First-principles data

| crystal | space group | case | method | remark | result |
|---|---|---|---|---|---|
| SrLaGa2 | P-1 | neutral Ga antisite on the La site, 32-atom cell | vdW-DF-cx | - | density of states within about 0.4 eV of the Fermi level 0.768 states/eV per atom |
| Hf2MnIr | Fm-3m | Cu substituting for Ir, 1 in 8 | r2SCAN meta-GGA | doubtful: it includes the strain energy of another functional's geometry | substitution energy 2.4 eV |